Computed values

SevenNet-l3i5 (machine-learned potential) predicts that Ti4C3Si (Pmm2) (remark: doubtful: it relaxed to a cell whose proportions differ from the given one's by over 8%) has an incompressibility of 145 GPa.
PET-MAD-S 1.6+D3(BJ) (machine-learned potential) gives TlHSe (P-1) an incompressibility of 11 GPa.
DFT (PBEsol) gives ZrRhPdAg (Pmmm) an incompressibility of 187 GPa.
DFT (PBEsol) gives Ca2Os2Si2C (C2/m) an incompressibility of 111 GPa.
SOGGA predicts that ordered AuMg0.5Zn0.5 (P4/mmm) has an incompressibility of 118 GPa.
SevenNet-l3i5 (machine-learned potential) predicts that Ta2WVP4 (P-6m2) has an incompressibility of 224 GPa.
PET-OMAD-S (machine-learned potential) gives α-alane (AlH3) an incompressibility of 34 GPa. In experiments on it, the bulk modulus is 47.9 GPa (298 K, DAC XRD compression).
PET-OMat-S (machine-learned potential) predicts that ordered Ba0.5Sr0.5MgZn2Ge2 (C2/m) has an incompressibility of 46 GPa.